Calculated properties

According to LAK on r²SCAN geometries, a Zn atom (bonded to 4 O; 2.86 Å from the defect) at interstitial H (charge +1; as a hydroxyl; nearest metals Zn at 2.4 Å, Zn at 2.5 Å, Zn at 2.6 Å, Zn at 2.8 Å and Zn at 2.8 Å) in amorphous oxide of Ga and Zn in the atomic ratio 1:5 (remark: such values missed their lab check; a learned potential made the glass) has a ⁶⁷Zn NQCC (C_Q) of 8.5 MHz.
At the DFT-r2SCAN level, a Zn atom (bonded to 4 O at 1.92 to 2.24 Å) in amorphous oxide of Ga and Zn in the atomic ratio 5:1 (undefected host, quenched structure no. 4) (remark: such values missed their lab check; a learned potential made the glass; the sign means little, as η is near 1) shows a ⁶⁷Zn NQCC (C_Q) of -20.2 MHz and a quadrupolar asymmetry of 0.94.
At the DFT-r2SCAN level, a Zn atom (bonded to 4 O; 3.15 Å from the defect) at interstitial H (charge -1; as a hydroxyl; nearest metals Zn at 2.4 Å, Zn at 2.5 Å, Zn at 2.5 Å, Zn at 2.5 Å and In at 3.1 Å) in amorphous In-Zn oxide (In:Zn = 1:2) (remark: such values missed their lab check; a learned potential made the glass; it may ionize in a larger cell; metals trap two of the electrons, and in HSE06 such forms are almost never as stable as charge +1; includes a lasting rearrangement of the glass) shows a ⁶⁷Zn NQCC (C_Q) of -14.1 MHz and a quadrupolar asymmetry of 0.64.
According to HSE06 on r²SCAN geometries, a Zn atom (bonded to 4 O at 1.90 to 2.04 Å) in amorphous oxide of Ga and Zn in the atomic ratio 1:1 (undefected host, quenched structure no. 4) (remark: such values missed their lab check; a learned potential made the glass) has a ⁶⁷Zn NQCC (C_Q) of 23.9 MHz.